Simulation summary

[r2SCAN+U+rVV10 shifted to the HSE06 gap] AgFeBr4 (P-42c): RI (long-wavelength limit) = 2.03, high-frequency relative permittivity = 4.13, 589 nm refractive index = 2.24, long-wavelength refractive-index anisotropy = 0.039, 589 nm birefringence = 0.091, direct absorption onset at α = 1 μm⁻¹ = 2.67 eV